First-principles data

Crystal; Space group; System; Method; Remark; Result
bixbyite In2O3; Ia-3; Zr on In's site next to a vacancy of In, charge -1, spin 1/2, on the In site with 6 O at a mean 2.18 Å and the In site with 6 O at a mean 2.19 Å, about C1 symmetry, nucleus: O with 4 In at 2.16 to 2.22 Å, 2.66 Å from the atom with the most spin; DD-PBE0 on HSE06 geometries; this charge is never the stable one; "isotropic ¹⁷O hyperfine constant A_iso -6.21 MHz; A_dip(¹⁷O) (A∥ = A_iso + 2A_dip) -10.5 MHz; atomic spin population (Voronoi partitioning) 0.057 electrons"
zirconium carbide (ZrC); No. 225; Ge in solid solution, chemical potentials bounded by the elemental phases or spontaneous vacancy formation, competing compounds not considered; optB86b-vdW on r2SCAN geometries; "the same calculation in r2SCAN missed its lab check; this route is in doubt"; "Q (V_Zr mechanism, equilibrium, Zr-rich, from the most stable site) 13.86 eV; activation energy for Zr-vacancy-mediated diffusion at equilibrium under C-rich conditions, referenced to the most stable site 10.30 eV"
amorphous In-Ga-Zn oxide (In:Ga:Zn = 5:1:6); -; "O atom (bonded to 2 In and 2 Zn; to 1 In and 3 Zn without the defect; 2.64 Å from the defect) at an O vacancy holding two H (charge +2; as one H on metal and a hydroxyl; the missing O was bonded to 1 In and 2 Zn; nearest metals Zn at 1.9 Å, Zn at 2.0 Å, In at 2.2 Å, Zn at 2.7 Å and Zn at 3.1 Å)"; DFT (r2SCAN); "such values missed their lab check; a learned potential made the glass"; "¹⁷O quadrupole coupling constant (C_Q) 1.53 MHz; electric-field-gradient (EFG) asymmetry η 0.89"
gas-phase reaction Ru(dmpd)2 + Si(NH2)4 → Ru(dmpd)(NH2) + Si(NH2)3(CH(C(CH2)(CH3))2); -; "second reactant: a molecular model of an amino group; surface modeled: silicon nitride; dmpd: 2,4-dimethylpentadienyl"; transition-state theory with Eckart tunneling on PBE0-D3(BJ)//ωB97X-D3(BJ); "not checked against measurements; another of the model's groups binds in the highest saddle, which may lie too low; a lower saddle may exist"; "log10 of the high-pressure-limit rate constant (cm³ molecule⁻¹ s⁻¹) at 100 °C -41.1; log10 of the high-pressure-limit rate constant (cm³ molecule⁻¹ s⁻¹) at 200 °C -35.8; log10 of the high-pressure-limit rate constant (cm³ molecule⁻¹ s⁻¹) at 300 °C -32.4; log10 of the high-pressure-limit rate constant (cm³ molecule⁻¹ s⁻¹) at 400 °C -29.9"